DFT results

Formula  Case  Method  Remark  Ionization energy [eV]
Sb2SeTe2  sheet  r2SCAN+D3(BJ)  doubtful  5.6
MoSe2  atomically thin sheet, two layers, parallel, Se over a hollow  PBE  doubtful  5.1